Q: What does r2SCAN+rVV10 give for the reaction O-H* + Ru(EtCp)2 → O-Ru(EtCp)* + EtCpH (Ru(EtCp)2 = bis(ethylcyclopentadienyl)ruthenium) on amorphous InGaZnO4 with 6.9 OH per nm² (1.16 nm² cell) (remark: one patch of a glass that a learned potential made; the slab has a lower form)?
A: The d_TS(H–C) of the bond formed in the reaction is 1.14 Å, the d_TS(Ru–O) of the bond formed in the reaction is 2.88 Å, the O–H separation at the saddle point for the bond that breaks is 1.78 Å, the Ru-C interatomic distance at the TS geometry (min. of 5 bonds broken in the reaction) is 2.18 Å, the longest ruthenium–carbon distance in the transition state among the 5 such bonds broken in the reaction is 2.38 Å and the lower bound on the imaginary frequency of the transition state is 240 cm⁻¹.

Q: What does transition-state theory on rev-vdW-DF2//r2SCAN+rVV10 give for the reaction [C4H10O3Si]H* + Ru(EtCp)2 → [C4H10O3Si]Ru(EtCp)* + EtCpH (Ru(EtCp)2 = bis(ethylcyclopentadienyl)ruthenium) at a full inhibitor layer of butyltrihydroxysilane (bound by Si(nBu)(OH)3 → SiC4H11O3* + H*; 2.8 per nm²) on SiOCH model surface of methylated a-SiO2 (2.8 Si-CH3/nm², 1.4 OH/nm²) (1.45 nm² slab cell, gas phase at 10 Pa) (remark: not checked against measurements; one patch of a glass that a learned potential made; the slab may have a lower form; with estimated vibrations)?
A: The Arrhenius activation energy at 250 °C, relative to the adsorbed state is 2.30 eV, the log10(k/s⁻¹) from the adsorbed state at 250 °C is -8.9, the log10 of the reverse rate constant in s⁻¹ at 250 °C is 5.4, the Arrhenius activation energy for product desorption into the gas phase at 250 °C is 1.41 eV, the log10 of the desorption rate constant of the gaseous product in s⁻¹ at 250 °C is 5.7 and the log10 of the reaction probability per impingement at T = 250 °C is -21.1.